Computed values

Within r²SCAN, a neutral arsenic vacancy defect (site 1 of 2) in monoclinic BiLa4As2Te (space group P2/m) (32-atom simulation cell) is found to have an average outward relaxation of the first-neighbor shell around the defect of 0.080 Å and a max. displacement of host atoms of 0.085 Å.

Within r²SCAN, a neutral carbon vacancy defect (site 4 of 5) in monoclinic Si6C5Ge (space group Pm) (24-atom simulation cell) is found to have an average outward relaxation of the first-neighbor shell around the defect of -0.028 Å and a max. displacement of host atoms of 0.272 Å.